{"formula": "Tl4AgNp3O12", "sg": "#229", "xc": "r²SCAN", "formation enthalpy [eV/atom]": -2.11}
{"formula": "La5Ni2Te", "sg": "I4/mcm", "xc": "r²SCAN", "interband imaginary permittivity ε″ at 0.5 eV": 90, "interband imaginary permittivity ε″ at 0.75 eV": 52, "interband imaginary permittivity ε″ at 1 eV": 38, "interband imaginary permittivity ε″ at 1.25 eV": 32, "interband imaginary permittivity ε″ at 1.5 eV": 21, "interband imaginary permittivity ε″ at 2 eV": 15}
{"formula": "NiRhSi", "sg": "#129", "xc": "r²SCAN", "average Bader volume per Ni atom [Å3]": 10.5, "average Bader volume per Rh atom [Å3]": 15.8, "average Bader volume per Si atom [Å3]": 9.8}
{"formula": "TlCrSn2Cl8", "sg": "#2", "xc": "HSE", "largest sphere-integrated Cr moment magnitude [μB]": 2.75}
{"formula": "GaCr5Se8", "sg": "#12", "xc": "r²SCAN shifted to the HSE06 gap", "computed offset of the absorption onset above the band gap [eV]": 0.27, "direct absorption onset at α = 10 μm⁻¹ [eV]": 1.29, "α_dir(589 nm) [per μm]": 32, "limiting efficiency of a 0.5-micrometre-thick solar cell based on the direct absorption spectrum [%]": 23.2}
{"formula": "stibnite antimony(III) sulfide", "sg": "#62", "xc": "r²SCAN+rVV10 shifted to the HSE06 gap", "refractive index in the long-wavelength limit": 3.37, "electronic dielectric constant": 11.4, "real refractive index (589 nm)": 4.17, "long-wavelength birefringence": 0.553, "birefringence at 589 nm": 0.980, "direct absorption onset at α = 1 μm⁻¹ [eV]": 1.98, "expt.": "refractive index 4.49 (stibnite, single crystal, at 589 nm, smaller of two measured principal indices), electronic permittivity 7.2 (orthorhombic, in the basal plane), size of the birefringence 0.75 (stibnite, single crystal, at 589 nm, difference of two measured principal indices)"}
{"formula": "CeNi2Sn2", "sg": "#139", "xc": "r²SCAN", "ratio of absorption cross-section to particle volume for a small sphere suspended in water at wavelengths of 400 to 700 nm [μm²/μm³]": 18, "ratio of absorption cross-section to particle volume for a small sphere suspended in water at wavelengths of 700 to 1350 nm [μm²/μm³]": 9.2}
{"formula": "Y3MgCo2", "sg": "#123", "xc": "r²SCAN + SOC", "orbital moment of Co for c-axis magnetisation [μB]": 0.053, "cobalt orbital moment m_orb for S ∥ a [μB]": 0.055}
{"formula": "Pd14SnTe", "sg": "#123", "xc": "r²SCAN", "formation enthalpy [eV/atom]": -0.18}
{"formula": "HoPSe2S2", "sg": "#2", "xc": "r²SCAN+rVV10 shifted to the HSE06 gap", "refractive index at 589 nm at 29° to the c axis": 2.47, "refractive index for 589 nm light polarised at an angle of 31° to the b-axis": 2.60, "refractive index for 589 nm light polarised at an angle of 12° to the a-axis": 2.68}
{"formula": "Ti2NbGe", "sg": "P4/mmm", "xc": "r²SCAN", "volume [Å3/atom]": 16.4}
{"formula": "CaLaGa3S7", "sg": "#4", "xc": "r²SCAN", "5d-projected electron count per La site in the occupied bands": 1.6, "4f-projected electron count per La site in the occupied bands": 0.2, "occupied La 4f band centre relative to the VBM [eV]": -1.42, "4s-projected electron count per Ga site in the occupied bands": 0.9, "occupied Ga 4s band centre relative to the VBM [eV]": -7.57, "4p-projected electron count per Ga site in the occupied bands": 1.7}